{"formula": "Cd2HgZnTe4", "sg": "Pm, monoclinic", "xc": "r2SCAN", "average volume per atom [Å^3/atom]": 33.6}